Computed values

PBE+D3(BJ) predicts that the (11-20) facet of Hg₂SeTe (space group P3m1, No. 156) (8.9-Å-thick slab) has a computed band-gap energy of 0.84 eV.
PBE+D3(BJ) predicts that Bi4Sb4Se6TeS5 (space group Pm) has an average distance from Te to its 3 nearest neighbors of 3.016 Å and an average distance from S to its 3 nearest neighbors of 2.704 Å.
DFT (PBEsol) gives Cd2AsI (space group R3m) a formation energy of -0.26 eV per atom.
r2SCAN meta-GGA predicts that Cl replacing O in tetragonal scheelite bismuth vanadate (6.25% Cl substitution) (remark: doubtful: differences from other cells or methods may come from unequal k-meshes, smearings or other settings) has a largest atomic spin magnetic moment of 0.687 μB.
PBE+D3(BJ) predicts that the (100) facet of Ga₃In₂P₅ (space group Imm2, No. 44) (8.0-Å-thick slab) has an ionization potential (IP) of 5.36 eV.
DFT (PBEsol) predicts that TiWMoHfO₈ (space group Pmmm, No. 47) has a total magnetic moment per atom of 0.19 μB/atom.
DFT (PBEsol) gives As substituting for Te (site 4 of 5) in Ge2BiSbTe5 (space group Cm) (1 in 20) a unit-cell edge length a of 13.44 Å, a cell length b of 6.013 Å, a unit cell dimension c of 9.462 Å, a doped-site bond distance d_avg, averaged over the 5 nearest neighbours of 2.833 Å and a ΔV_atom/V_atom of -1.323 %.
HSE06 hybrid DFT predicts that a neutral Sb-on-Al antisite (next to 2 P and 2 Sb) in Al₄P₃Sb (space group Amm2, No. 38) (calculated in a cell of 32 atoms) (remark: doubtful) has a total spin moment per cell of 0.485 μB and a largest atomic spin magnetic moment of 0.049 μB.
DFT (PBEsol) predicts that the (10-10) facet of anti-NiAs-type rhodium monoboride (8.7-Å-thick slab) has a surface energy per unit area of 2.72 J/m².
HSE06@PBE predicts that Rb4PdPtCl8 (space group I4/mmm) has a computed band-gap energy of 3.11 eV.
DFT (PBE) gives PtZn₂Ni₃ (space group C2/m, No. 12) a mean atomic volume of 12.6 Å³/atom.
PET-OMat-S (machine-learned potential) gives ZrHf₅N₈ (space group R-3m, No. 166) a mean atomic volume of 13.4 Å³/atom.
DFT (PBE) predicts that the (11-20) facet of CuCo (space group P-6m2, No. 187) (8.7-Å-thick slab) has a DOS near EF (about ±0.2 eV) of 1.001 states/eV per atom, a DOS spin polarization near EF of -69.61 % and a largest atomic spin magnetic moment of 1.851 μB.
MACE-MPA-0 (machine-learned potential) gives PtCdPb (space group F-43m) a lowest ω_opt(Γ) (< 0 if imaginary) of 92.47 cm^-1.
PET-OMat-S (machine-learned potential) predicts that Cd substituting for Al in GaAlSb2 (space group Cm) (under -1.5% of biaxial strain in the (11-20) plane, 1 in 8) has a substitutional energy of 0.50 eV.
rev-vdW-DF2 gives a sheet of TiSn2S3Se3 a formation energy of -0.55 eV per atom.
SCAN gives a neutral As vacancy (next to 3 Ga and 1 In) in AlGa₂InAs₄ (space group Pm, No. 6) (calculated in a cell of 32 atoms) (remark: doubtful) a total spin moment per cell of 0.167 μB and a largest atomic spin magnetic moment of 0.019 μB.
DFT-LDA gives the (010) facet of AlIn₂PAs₂ (space group Cm, No. 8) (6.2-Å-thick slab) an electron affinity (EA) of 4.98 eV.
DFT (PBEsol) predicts that rutile VO2 (space group P42/mnm) has a unit-cell edge length a of 4.539 Å, a unit cell dimension c of 2.807 Å, a mass density of 4.763 g/cm^3, a mean nearest-neighbour distance of 1.907 Å and a smallest interatomic separation of 1.907 Å. Experiment gives it a = 4.54 Å (rutile, X-ray diffraction) and a density of 4.65 g/cm³ (C4 (rutile type)).
DFT (PBEsol) predicts that I replacing Se (site 4 of 4) in HgCd₇Se₆Te₂ (space group Amm2, No. 38) (1 out of 12) has a unit-cell edge length a of 4.429 Å, a cell length b of 17.62 Å, a unit cell dimension c of 12.49 Å, a doped-site bond distance d_avg, averaged over the 4 nearest neighbours of 3.002 Å and a ΔV_atom/V_atom of 2.838 %.
DFT (PBEsol) predicts that the (11-20) facet of Ni₂SSe (space group P-6m2, No. 187) (7.0-Å-thick slab) has a DOS near EF (about ±0.2 eV) of 1.081 states/eV per atom.
DFT (PBEsol) gives the (110) facet of zincblende SnGe (10.8 Å thick hydrogen-passivated film) an electron affinity (EA) of 3.93 eV.
PET-MAD-S 1.6 (machine-learned potential) gives ZrHf₂N₄ (space group Fd-3m, No. 227) a modulus of rigidity (Hill average) of 100.0 GPa, a VRH-averaged elastic modulus E of 261.3 GPa, a second-order elastic constant C11 of 326.1 GPa, a second-order elastic constant C12 of 173.6 GPa, a second-order elastic constant C44 of 120.0 GPa and a highest Γ-point phonon frequency of the simulation cell of 816.7 cm^-1.
DFT (PBE) gives the (010) surface of CuGaSSe (space group Cc) (3.8 Å film) (remark: doubtful: it includes the strain energy of another functional's geometry) a surface energy per unit area of 0.26 J/m².
DFT (PBE) predicts that C replacing N in AlGaNAs (space group Pmm2, No. 25) (12.5% C substitution) has a unit-cell edge length a of 3.458 Å, a cell length b of 3.670 Å, a unit cell dimension c of 5.239 Å, a doped-site bond distance d_avg, averaged over the 4 nearest neighbours of 2.025 Å and a ΔV_atom/V_atom of 0.444 %.
DFT (PBEsol) gives GaIn₂Sb₃ (space group P3m1, No. 156) a compression modulus of 46 GPa.
optB88-vdW predicts that the (11-20) facet of BeGeAs₂ (space group R3m, No. 160) (9.7-Å-thick slab) has an electron affinity (EA) of 5.06 eV.
PET-MAD-S 1.6 (machine-learned potential) predicts that the (100) facet of W₂Ti (space group C2/m, No. 12) (3.9-Å-thick slab) has a surface energy per unit area of 3.24 J/m².
PBEsol+D3(BJ) predicts that the (100) facet of SnCu₂Ag (space group Ama2, No. 40) (4.4-Å-thick slab) has a DOS near EF (about ±0.2 eV) of 0.448 states/eV per atom.
DFT (PBEsol) gives the (11-20) facet of Al₃GaAs₄ (space group P-3m1, No. 164) (7.5-Å-thick slab) a surface energy per unit area of 0.53 J/m².
DFT (PBE) gives the (100) facet of Nb₂AsP (space group Imm2, No. 44) (10.2-Å-thick slab) a surface energy per unit area of 2.36 J/m².
DFT (PBE) predicts that the (11-20) surface of ZrTaCN (space group P3m1) (9.4 Å film) has a DOS near EF (about ±0.2 eV) of 0.431 states/eV per atom.